Formula; Space group; System; Method; Calculated electronic band gap [eV]
tetragonal lithium hexafluorotitanate (Li2TiF6); P42/mnm, no. 136; biaxially strained by +0.8% in the (100) plane; HSE; 6.69